Calculated properties

SevenNet-l3i5 (machine-learned potential) predicts that a neutral oxygen interstitial in Au<sub>6</sub>SrBa<sub>2</sub> [P-31m] (27-atom supercell, referenced to the pure elements) has a formation energy of -1.98 eV.
DFT (r2SCAN) predicts that a magnesium atom occupying an indium lattice site (3-fold site) in In<sub>3</sub>Se<sub>4</sub> [R-3m] (substitution level 1/12) has a density of states within about 0.4 eV of the Fermi level of 0.129 states/eV per atom.
MACE-MPA-0 (machine-learned potential) predicts that a neutral vacant hafnium site (next to 3 C) in Al<sub>2</sub>Hf<sub>8</sub>C<sub>3</sub>N<sub>3</sub> [P-3m1] (48-atom supercell, referenced to the pure elements) has a formation energy of 4.65 eV.
r2SCAN+SOC gives a (110)-oriented surface of Ru<sub>3</sub>Ta<sub>2</sub>La [P4/mmm] (8.9 Å thick film) (remark: doubtful: it includes the strain energy of another functional's geometry) a surface energy of 2.03 J/m².
MACE-MPA-0 (machine-learned potential) predicts that KScTi2O6 [C2/c] has a formation energy of -3.11 eV per atom.
DFT-PBEsol predicts that a neutral V vacancy (next to 4 Mo, 4 Rh and 6 V) in V3Mo2Rh [P4/mmm] (24-atom cell, from the pure elements) has a formation energy of 2.38 eV.
DFT (r2SCAN) gives a (010)-oriented surface of GaIn<sub>2</sub>Ba [Amm2] (10.1 Å thick film) a surface energy of 0.48 J/m².
HSEsol+SOC predicts that a (11-20)-oriented surface of IrLiRb<sub>2</sub>H<sub>6</sub> [P-3m1] (8.9 Å thick film) has an ionization potential of 4.71 eV.
hybrid DFT (HSE06) gives CrRbSe<sub>2</sub> [P-3m1] a net magnetic moment of 0.75 μB per atom.
HSEsol gives a neutral vacant tungsten site in ordered Mo<sub>0.5</sub>W<sub>0.5</sub>O<sub>3</sub> [P4mm] (32-atom host supercell) (remark: doubtful: the cell's symmetry or starting geometry may have kept it from a lower structure) a calculated widest gap near the Fermi level of 1.739 eV and a calculated gap between filled and empty levels of 0.321 eV.
MACE-MPA-0 (machine-learned potential) predicts that Rh<sub>2</sub>FeTi<sub>3</sub> [P4/mmm] has a lowest optical phonon at the zone centre (negative if imaginary) of 64.56 cm⁻¹.
Experiment gives undoped Cu2MgSiS4 (orthorhombic, Pmn21) a band gap of 3.2 eV. DFT (r2SCAN) gives a platinum atom occupying a copper lattice site in wurtzite-stannite Cu<sub>2</sub>MgSiS<sub>4</sub> (doped with 12.5% platinum) a calculated widest gap near the Fermi level of 1.762 eV and a calculated gap between filled and empty levels of 0.352 eV.
AM05 gives a (100)-oriented surface of Nb<sub>7</sub>Ti [I4/mmm] (11.5 Å thick film) a work function of 4.11 eV.
DFT (r2SCAN) predicts that the (100) surface of FePd2Cu [I4/mmm] (5.8 Å film) has a density of states within about 0.2 eV of the Fermi level of 0.705 states/eV per atom, a spin polarisation near the Fermi level of -61.98 % and a largest spin moment on one atom of 3.506 μB.
MACE-MPA-0 (machine-learned potential) gives Au2Zn3 [Fdd2] a volume of 15.9 Å³ per atom.
DFT (r2SCAN) gives a (11-20)-oriented surface of NiCo<sub>2</sub>Ru<sub>3</sub> [P3m1] (3.9 Å thick film) a density of states within about 0.2 eV of the Fermi level of 0.957 states/eV per atom, a spin polarisation near the Fermi level of -28.16 % and a largest spin moment on one atom of 2.174 μB.